- MgY4ScIr2 (R-3m, rhombohedral): DFT-PBE density of states within about 0.2 eV of the Fermi level 0.801 states/eV per atom
- Mo3Ni (Pm-3m, cubic): DFT-PBEsol elastic constant C44 147.8 GPa, Poisson's ratio (Hill average) 0.348, longitudinal speed of sound in a polycrystal 6.110 km/s, transverse speed of sound in a polycrystal 2.950 km/s, elastic Debye temperature 409.2 K
- Ca2FeNbO6 (P4/mmm, tetragonal): DFT-PBE density of states within about 0.2 eV of the Fermi level 0.302 states/eV per atom, spin polarisation near the Fermi level -45.60 %, largest spin moment on one atom 2.801 μB
- Sn2Ge2SeTe3, 2D sheet, biaxial in-plane strain ε = -0.8%: rev-vdW-DF2 (remark: doubtful) ionization energy 3.97 eV
- HfZr2TiO8 (C222, orthorhombic), [001] axis strained by +1.6%, remaining dimensions unchanged: PBEsol0 calculated band gap 5.22 eV
- CoNiCu (P3m1, trigonal): PET-OMat-S (machine-learned potential) volume 11.1 Å³ per atom
- Cd3Mg4S4Se3 (R3m, rhombohedral), under biaxial strain of +2.4% in the (11-20) plane: DFT (LDA) electron effective mass 0.16 electron masses
- NaLaRu2O6 (Imm2, orthorhombic): TPSS density of states within about 0.2 eV of the Fermi level 0.364 states/eV per atom, spin polarisation near the Fermi level -67.19 %, largest spin moment on one atom 1.370 μB
- L12 PtAu3 (Pm-3m), -0.5% uniaxial strain along [111]: DFT-r2SCAN (remark: doubtful: the k-mesh, or the interpolation on it, may be too coarse) density of states within about 0.2 eV of the Fermi level 0.438 states/eV per atom, mean Fermi velocity 7.204 10⁵ m/s
- CdSb (Pbca), -3% biaxial strain in the (010) plane: r2SCAN+rVV10 calculated band gap 0.21 eV; vs experimental value: unstrained CdSb (orthorhombic, Pbca): band gap 0.48 eV
- SnO, 2D sheet, uniaxial ε = +3% along the shortest lattice translation: HSE06@PBE ionization energy 6.08 eV
- LaPb2TaO6 (P4/mmm, tetragonal), under 12 GPa: DFT-PBE lattice constant a 4.232 Å, lattice constant c 8.471 Å, density 9.088 g/cm³, mean distance to the nearest neighbour 2.210 Å, mean distance from the La site to its 6 nearest neighbours 2.190 Å